DFT results

α-Al2O3 (R-3c), Co on Al's site, charge -2, spin 1, about C3 symmetry, nucleus: O with 4 Al at 1.81 to 2.08 Å, 4.23 Å from the atom with the most spin, mean of 3 alike
functional: r²SCAN on HSE06 geometries
remark: in a test radical the isotropic part was over 25% off the all-electron value
¹⁷O isotropic hyperfine coupling constant: -1.11 MHz
electron–nuclear dipolar coupling constant T for ¹⁷O (A∥ = A_iso + 2T): -0.19 MHz

beta-gallium oxide, substitutional manganese on the gallium site, charge -1, spin 5/2, on the Ga site with 6 O at a mean 2.00 Å, about Cs symmetry, nucleus: O with 2 Ga at 1.80 Å and 1 Mn at 2.06 Å, 2.06 Å from the atom with the most spin
functional: r²SCAN on HSE06 geometries
remark: in a test radical the isotropic part was over 25% off the all-electron value
¹⁷O isotropic hyperfine coupling constant: -13.2 MHz
electron–nuclear dipolar coupling constant T for ¹⁷O (A∥ = A_iso + 2T): -0.81 MHz

monoclinic hafnium oxide, substitutional iridium on the hafnium site, charge 0, spin 1/2, about C1 symmetry, nucleus: O with 3 Hf at 2.08 to 2.13 Å, 2.67 Å from the atom with the most spin
functional: PBEsol on HSE06 geometries
¹⁷O isotropic hyperfine coupling constant: -23.5 MHz
electron–nuclear dipolar coupling constant T for ¹⁷O (A∥ = A_iso + 2T): -12.5 MHz
¹⁷O quadrupolar coupling constant CQ: 0.57 MHz
net spin within the atom's Voronoi cell: 0.084 electrons

hafnium silicate (HfSiO₄) (I4₁/amd), complex of hydrogen at an interstitial site and silicon on the hafnium site, charge +2, spin 1/2, about C1 symmetry, nucleus: O with 1 Si at 1.58 Å, 1 H at 1.81 Å and 1 Hf at 2.10 Å, 2.55 Å from the atom with the most spin
functional: PBEsol on HSE06 geometries
¹⁷O isotropic hyperfine coupling constant: -8.16 MHz
electron–nuclear dipolar coupling constant T for ¹⁷O (A∥ = A_iso + 2T): -16.7 MHz
¹⁷O quadrupolar coupling constant CQ: -2.19 MHz
net spin within the atom's Voronoi cell: 0.105 electrons

low quartz (silica), complex of copper at an interstitial site and substitutional magnesium on the silicon site, charge +2, spin 3/2, about C1 symmetry, nucleus: O with 1 Si at 1.63 Å, 1 Cu at 1.85 Å and 1 Mg at 1.92 Å, 3.13 Å from the atom with the most spin
functional: PBEsol on HSE06 geometries
¹⁷O isotropic hyperfine coupling constant: -7.72 MHz
electron–nuclear dipolar coupling constant T for ¹⁷O (A∥ = A_iso + 2T): -5.90 MHz
¹⁷O quadrupolar coupling constant CQ: 3.72 MHz
net spin within the atom's Voronoi cell: 0.169 electrons

m-zirconia, complex of substitutional niobium on the zirconium site and substitutional lanthanum on the zirconium site, charge +1, spin 1/2, about C1 symmetry, nucleus: O with 1 O at 2.10 Å and 4 Zr at 2.21 to 2.51 Å, with the most spin
functional: PBEsol on HSE06 geometries
remark: a lower, rearranged state exists
¹⁷O isotropic hyperfine coupling constant: -51.4 MHz
electron–nuclear dipolar coupling constant T for ¹⁷O (A∥ = A_iso + 2T): -65.4 MHz
¹⁷O quadrupolar coupling constant CQ: -5.95 MHz
net spin within the atom's Voronoi cell: 0.419 electrons

HZO (HfZrO₄) (Pc), complex of substitutional tungsten on the hafnium site and substitutional magnesium on the hafnium site, polar orthorhombic phase, Hf and Zr in alternate (001) planes, charge -1, spin 1/2, about C1 symmetry, nucleus: O with 2 Zr at 2.13 to 2.22 Å, 1 W at 2.15 Å and 1 Mg at 2.16 Å, 2.15 Å from the atom with the most spin
functional: PBEsol on HSE06 geometries
¹⁷O isotropic hyperfine coupling constant: 0.23 MHz
electron–nuclear dipolar coupling constant T for ¹⁷O (A∥ = A_iso + 2T): -4.32 MHz
net spin within the atom's Voronoi cell: 0.035 electrons

A-type lanthanum oxide, complex of substitutional silicon on the lanthanum site and substitutional germanium on the lanthanum site, charge +1, spin 1/2, about C1 symmetry, nucleus: O with 1 Si at 1.67 Å and 2 La at 2.42 to 2.43 Å, 2.77 Å from the atom with the most spin
functional: r²SCAN on HSE06 geometries
remark: this charge is never the stable one; in a test radical the isotropic part was over 25% off the all-electron value
¹⁷O isotropic hyperfine coupling constant: -41.1 MHz
electron–nuclear dipolar coupling constant T for ¹⁷O (A∥ = A_iso + 2T): -6.58 MHz

MgO (Fm-3m), Na on Mg's site next to Ti on Mg's site, charge 0, spin 1/2, about Cs symmetry, nucleus: O with 1 Ti at 2.10 Å and 5 Mg at 2.12 to 2.13 Å, 2.1 Å from the atom with the most spin, mean of 2 alike
functional: DD-PBE0 on HSE06 geometries
¹⁷O isotropic hyperfine coupling constant: 0.68 MHz
electron–nuclear dipolar coupling constant T for ¹⁷O (A∥ = A_iso + 2T): -3.78 MHz
¹⁷O quadrupolar coupling constant CQ: 0.78 MHz
net spin within the atom's Voronoi cell: 0.026 electrons

rutile germanium dioxide, substitutional chromium on the germanium site, charge +1, spin 1/2, about D2h symmetry, nucleus: O with 3 Ge at 1.87 to 1.92 Å, 3.34 Å from the atom with the most spin, mean of 4 alike
functional: HSE06
¹⁷O isotropic hyperfine coupling constant: -0.66 MHz
electron–nuclear dipolar coupling constant T for ¹⁷O (A∥ = A_iso + 2T): -0.20 MHz
¹⁷O quadrupolar coupling constant CQ: 7.98 MHz
nuclear quadrupole coupling asymmetry η: 0.04
net spin within the atom's Voronoi cell: -0.002 electrons
p-projected spin magnetization within the atom's PAW sphere: -0.002 electrons

bixbyite indium oxide, complex of substitutional zinc on the indium site and substitutional gallium on the indium site, charge 0, spin 1/2, on the In site with 6 O at a mean 2.18 Å and the In site with 6 O at a mean 2.19 Å, about C1 symmetry, nucleus: O with 1 Ga at 1.97 Å and 2 In at 2.20 to 2.23 Å, 2.74 Å from the atom with the most spin
functional: HSE06
remark: a lower, rearranged state exists
¹⁷O isotropic hyperfine coupling constant: -8.01 MHz
electron–nuclear dipolar coupling constant T for ¹⁷O (A∥ = A_iso + 2T): -9.27 MHz
¹⁷O quadrupolar coupling constant CQ: -2.55 MHz
nuclear quadrupole coupling asymmetry η: 0.80
net spin within the atom's Voronoi cell: 0.052 electrons
atomic s spin population ρs (PAW sphere): 0.001 electrons

zinc oxide (ZnO), substitutional ruthenium on the zinc site, charge 0, spin 2, about Cs symmetry, nucleus: O with 4 Zn at 1.96 to 1.98 Å, 5.0 Å from the atom with the most spin, mean of 4 alike
functional: DD-PBE0 on HSE06 geometries
¹⁷O isotropic hyperfine coupling constant: -0.81 MHz
electron–nuclear dipolar coupling constant T for ¹⁷O (A∥ = A_iso + 2T): -0.16 MHz
net spin within the atom's Voronoi cell: 0.003 electrons

rutile tin dioxide, substitutional calcium on the tin site, charge -1, spin 1/2, about Cs symmetry, nucleus: O with 3 Sn at 2.07 to 2.10 Å, 2.84 Å from the atom with the most spin, mean of 2 alike
functional: r²SCAN on HSE06 geometries
remark: in a test radical the isotropic part was over 25% off the all-electron value
¹⁷O isotropic hyperfine coupling constant: -3.59 MHz
electron–nuclear dipolar coupling constant T for ¹⁷O (A∥ = A_iso + 2T): -6.13 MHz

cubic Y2O3 (Ia-3), Hf on Y's site next to a vacancy of O, charge 0, spin 1/2, on the Y site with 6 O at a mean 2.28 Å, about C1 symmetry, nucleus: O with 4 Y at 2.23 to 2.29 Å, 4.51 Å from the atom with the most spin
functional: DD-PBE0 on HSE06 geometries
¹⁷O isotropic hyperfine coupling constant: -8.65 MHz
electron–nuclear dipolar coupling constant T for ¹⁷O (A∥ = A_iso + 2T): -1.63 MHz
¹⁷O quadrupolar coupling constant CQ: 0.56 MHz
net spin within the atom's Voronoi cell: 0.037 electrons